Within rev-vdW-DF2//r2SCAN+rVV10, the reaction O-H* + W(NtBu)2(NMe2)2 → O-W(NtBu)2(NMe2)* + HNMe2 (first ligand exchange) on SiO2(101) surface (α-cristobalite) bearing 4.9 OH/nm² as single silanols (1.63 nm² slab cell) (remark: r2SCAN+rVV10 missed its lab check on barriers) is found to have an activation barrier relative to the adsorbed state of 0.13 eV, an apparent barrier referenced to separated reactants of -0.94 eV, an Eb,rev referenced to the adsorbed products of 0.56 eV and an overall kinetic barrier for reaction and desorption (largest cumulative climb between any state and a later one) of 0.49 eV. Within r2SCAN+rVV10, the reaction N-H* + SiMe3(NMe2) → N-SiMe3* + HNMe2 (SiMe3(NMe2) = (dimethylamino)trimethylsilane) on amorphous Si3N4 with 4.3 F and 4.3 NH per nm² (1.16 nm² cell) (remark: this method missed its lab check on barriers; its edge-sharing tetrahedra may be unusually reactive; one patch of a glass that a learned potential made; the slab has a lower form) is found to have an activation energy from the adsorbed state of 1.15 eV and a transition-state energy referenced to the reactants at infinite separation of 0.39 eV. Within r2SCAN+rVV10, the reaction H* + H* → H2(g) (recombinative desorption) with one atom from each of two neighbouring top atoms that aren't dimerised (SiH-H and SiH-H) on H-covered Si(001)-2×1, strained by +3.0% in its plane (2.51 nm² cell) (remark: this method missed its lab check on barriers; a lower path may exist) is found to have an activation energy barrier (Ea) of 2.69 eV and an Eb,rev referenced to the adsorbed products of 2.43 eV. Within rev-vdW-DF2//r2SCAN+rVV10, the reaction O-H* + Hf(NEtMe)4 → O-Hf(NEtMe)3* + HNEtMe (Hf(NEtMe)4 = tetrakis(ethylmethylamido)hafnium) at a full inhibitor layer of aniline (bound by aniline + OH* → C6H6N* + H2O; 4.2 per nm²), less one molecule per cell, on amorphous HfO2 with 6.7 OH/nm² (lateral cell area: 1.19 nm²) (remark: not checked against measurements; a surface atom is drawn up, over an unknown barrier; an unconfirmed saddle; crowded by its periodic images; one patch of a glass that a learned potential made) is found to have an activation energy from the adsorbed state of 1.04 eV. The reaction F* + H* → HF(g) (recombinative desorption) at the two atoms of one dimer (Si-F and Ge-H) on 2×1-reconstructed Si(001) with all other surface sites terminated by H (periodic cell with a 2.36 nm² cross section) was studied in HSE06-D3(BJ)//r2SCAN+rVV10 (remark: r2SCAN+rVV10 missed its lab check on barriers), where its reaction barrier equals 2.51 eV, its reverse activation barrier Ea,r with respect to the adsorbed products equals 0.07 eV and its overall kinetic barrier (largest E_later − E_earlier over all pairs of states, counting desorption) equals 2.70 eV. The reaction MoCp2H2 → C10H11Mo* + H* (by C-H scission, with the H going to the surface's N; MoCp2H2 = bis(cyclopentadienyl)dihydridomolybdenum) on clean (100) surface of TiN (lateral cell area: 1.16 nm²) was studied in RPBE//r2SCAN+rVV10 (remark: r2SCAN+rVV10 missed its lab check on barriers; a higher saddle may lie on the way; crowded by its periodic images; the adsorbed molecule has a nearly broken bond), where its activation energy from the adsorbed state equals 1.38 eV. The reaction C (second layer) + Si (top layer) → C (top layer) + Si (second layer) (direct exchange between the top two layers; the two bonded atoms swap places directly, with no adatom or vacancy to help) on clean Si(001)-2×1, strained by −1.5% in its plane (2.29 nm² cell) was studied in HSE06-D3(BJ)//r2SCAN+rVV10 (remark: not checked against measurements; a bare dimer is flat rather than buckled in some state), where its activation energy barrier (Ea) equals 2.43 eV and its reverse activation energy equals 2.70 eV. The reaction OH* + AcOH → OAc* + H2O (AcOH = acetic acid) on Cu2O(100) with 5.6 bridging OH per nm² (a model of copper's native oxide) (1.43 nm² cell) was studied in optB88-vdW//r2SCAN+rVV10 (remark: r2SCAN+rVV10 missed its lab check on barriers), where its activation energy from the adsorbed state equals 0.51 eV and its transition-state energy referenced to the reactants at infinite separation equals -0.39 eV. The reaction AcOH → OAc* + H* (by O-H scission; AcOH = acetic acid) on amorphous Al2O3 with 7.2 OH/nm² (lateral cell area: 1.11 nm²) was studied in optB88-vdW//r2SCAN+rVV10 (remark: r2SCAN+rVV10 missed its lab check on barriers; includes a surface proton's move; one patch of a glass that a learned potential made; the slab has a lower form), where its activation energy from the adsorbed state equals 0.32 eV. The reaction Mo(C6H6)2 → C12H11Mo* + H* (by C-H scission) at a full inhibitor layer of bis(dimethylamino)dimethylsilane (bound by SiMe2(NMe2)2 → SiC4H12N* + C2H6N*; 1.3 per nm²), less one molecule per cell, on clean W(110) (lateral cell area: 1.48 nm²) was studied in optB88-vdW//r2SCAN+rVV10 (remark: not checked against measurements), where its activation energy from the adsorbed state equals 0.34 eV.